Simulation summary

| Compound | Space group | Case | Theory | Remark | Result |
|---|---|---|---|---|---|
| TaWZr2C4 | Pmm2 | - | LAK | - | DOS near EF (about ±0.2 eV) 0.573 states/eV per atom |
| HfZrRu2Sn2 | P-4m2 | - | r²SCAN | - | DOS near EF (about ±0.2 eV) 1.454 states/eV per atom |
| PdAuCuZn | Pmmm | - | r²SCAN | - | DOS near EF (about ±0.2 eV) 0.190 states/eV per atom; mean carrier speed at the Fermi energy 7.352 10⁵ m/s; orientationally averaged unscreened plasma frequency 6.063 eV; direction-averaged ρλ 14.42 10⁻¹⁶ Ω m² |
| TaS2 | R-3m | +4.5% shear strain between [11-20] and [1-100] | LDA | - | DOS near EF (about ±0.2 eV) 0.521 states/eV per atom; mean carrier speed at the Fermi energy 5.186 10⁵ m/s |
| Fe2Ni3Ag | P4/mmm | - | r²SCAN | doubtful: it relaxed to a cell whose proportions differ from the given one's by over 8% | DOS near EF (about ±0.2 eV) 0.665 states/eV per atom; spin polarization around the Fermi energy -58.33 %; Voigt–Reuss–Hill shear modulus 50.95 GPa; polycrystalline Young's modulus (Hill) 138.3 GPa; elastic constant C11 233.7 GPa; elastic constant C12 84.92 GPa |
| MoWGe4 | Cmmm | at 3 GPa | r²SCAN | - | DOS near EF (about ±0.2 eV) 0.172 states/eV per atom |
| TaTi2W3C3 | P3m1 | - | WC | - | DOS near EF (about ±0.2 eV) 0.445 states/eV per atom |
| W2GeSi3 | Amm2 | - | HSE | - | DOS near EF (about ±0.2 eV) 0.058 states/eV per atom |
| HfRuCu4 | F-43m | - | HSE | - | DOS near EF (about ±0.2 eV) 0.555 states/eV per atom |
| hexagonal PtSn | - | - | r²SCAN | - | DOS near EF (about ±0.2 eV) 0.346 states/eV per atom; mean carrier speed at the Fermi energy 10.34 10⁵ m/s |
| GaSbAs2 | R-3m | - | HSE | - | DOS near EF (about ±0.2 eV) 0.318 states/eV per atom; mean carrier speed at the Fermi energy 12.54 10⁵ m/s; Voigt–Reuss–Hill shear modulus 46.57 GPa; polycrystalline Young's modulus (Hill) 116.6 GPa; elastic constant C11 137.2 GPa; elastic constant C12 43.65 GPa |
| Sc2Co3Ga | R-3m | +0.5% uniaxial strain along [1-100] | HSE | - | DOS near EF (about ±0.2 eV) 0.454 states/eV per atom; strain energy Es 0.141 meV per atom; axial stress under uniaxial loading (tensile positive) 0.730 GPa |